* MoNa2O3S (#11): DFT-HSE06 theoretical minimum vertical gap between the valence and conduction bands 3.95 eV
* Nb3Na2RbO9 (#158): r2SCAN+rVV10 static relative permittivity 41.6
* YGe2 (#63): DFT-r2SCAN V/N 21.5 Å3/atom
* Li2BC (#160): linear response in PBEsol electron-phonon coupling parameter λ_el-ph 0.28
* GaF3 (Fd-3m): DFT-r2SCAN theoretical minimum vertical gap between the valence and conduction bands 6.62 eV [lab value: GaF3 (R-3c): band gap 9.8 eV]
* Sr3SnSe2S2 (Fmm2): DFT-r2SCAN m*_e along the lightest axis 0.15 m0, effective electron mass m_n* in the direction of largest mass 4.70 m0, DOS effective mass of electrons m_de 0.55 m0, vertical energy gap from the conduction band edge to the next band up 0.29 eV, minimum interband spacing to the next-higher band over near-edge electron states 0.03 eV, energy of the lowest opposite-spin conduction state above the conduction band minimum 0.00 eV
* half-Heusler MgLiAs: DFT-HSE06 V/N 19.5 Å3/atom
* MgMoO4 (C2/c): r2SCAN+rVV10 formation energy per atom -2.45 eV per atom [lab value: MgMoO4 (C2/m): formation enthalpy -329.9 kcal/mol (298 K)]
* RbKPb2O3 (R32): DFT-r2SCAN V/N 23.6 Å3/atom
* BaIr2P2 (I4/mmm): DFT-PBEsol electrical resistivity of a square nanowire 8 nm wide at 300 K 48.5 μΩ-cm
* NpLa3O8 (#15): DFT-r2SCAN theoretical minimum vertical gap between the valence and conduction bands 1.05 eV
* Ca3InN (Pm-3m): DFT-PBEsol V/N 23.3 Å3/atom
* TaSi (Cmcm): r2SCAN, from the Fermi surface directionally averaged Drude plasma energy 5.83 eV
* 3R-AlCuO2: an independent-particle absorption spectrum (r2SCAN, shifted to HSE06's gap) birefringence Δn at 589 nm 0.367, 589 nm refractive index 2.24, theoretical energy of the absorption threshold above the fundamental gap 0.49 eV
* ReRhAs2Te2 (#7): r2SCAN+rVV10 V/N 20.2 Å3/atom
* ilmenite-type NbNaO3: DFT-r2SCAN mass per unit volume 4.25 g/cc, ΔE vs. competing phases -49 meV per atom, cohesive energy 5.95 eV per atom [lab value: NbNaO3 (natroniobite): density 4.4 g/cm³ (natural mineral)]
* Ga2Mg2Li (#83), wavelength: 250, thickness: 10: PBEsol, from the optical spectrum conduction-electron plasma energy 6.38 eV
* NaSbO3 (Pm-3m): DFT-r2SCAN formation energy per atom -1.67 eV per atom
* PtPr (#62): r2SCAN+rVV10 current spin polarisation (positive for majority spin) 0.0 %, root mean square Fermi velocity 4.88 10⁵ m/s, smallest principal plasma frequency 2.95 eV, ρλ product 18.4 10⁻¹⁶ Ω m², resistivity–mean free path product along the most favorable axis 14.3 10⁻¹⁶ Ω m², (ρλ)_max (worst axis) 27.2 10⁻¹⁶ Ω m²
* Ru2NbSc (#225): DFT-r2SCAN theoretical energy gap 0.00 eV
* Si3O4NCl (#8): DFT-HSE06 theoretical energy gap 7.02 eV
* NbRbO3 (#160): r2SCAN, of the electrons alone, at long wavelengths refractive index (RI) 2.163, n_max − n_min 0.135
* TaAcO4 (#36): DFT-r2SCAN formation energy per atom -3.53 eV per atom
* Mg2CuIBr4 (#11): r2SCAN+rVV10 formation energy per atom -1.30 eV per atom
* AlSBr (#62): r2SCAN+rVV10 highest zone-centre vibrational wavenumber excluding the longitudinal-optical (LO) shift 514 cm^-1, position of the strongest Raman peak between 120 and 400 cm⁻¹ 217 cm^-1, differential Raman cross-section per unit volume of the most intense peak between 120 and 400 cm⁻¹ 354.8 10⁻⁹ per cm and steradian, total Raman dS/dΩ (non-LO modes, 120–400 cm⁻¹) 477.2 10⁻⁹ per cm and steradian, Raman area ratio A_peak/A_total (strongest peak within 120–400 cm⁻¹ over full spectrum) 45 %
* AuCsF2 (#123): DFT-r2SCAN magnetic moment 0.00 μ_B/atom
* FeSi-type AlPt: DFT-r2SCAN magnetic moment 0.00 μ_B/atom
* AgSrGe (#194): r2SCAN+rVV10 formation energy per atom -0.46 eV per atom
* KBr2 (C2/m): r2SCAN+rVV10 mass per unit volume 3.06 g/cc, ΔE vs. competing phases 51 meV per atom, cohesive energy 2.60 eV per atom
* NiYbSiF (#129): DFT-r2SCAN magnetic moment 0.00 μ_B/atom
* FeCo2LiO4 (#121): DFT-r2SCAN V/N 11.1 Å3/atom
* TaSeI (#186): r2SCAN+rVV10 formation energy per atom -0.64 eV per atom